Q: What does r²SCAN give for Ir5Mo4Nb (space group P4/mmm)?
A: The real part of the dielectric function at 633 nm is 3.0 and the imaginary permittivity ε″ at 633 nm is 34.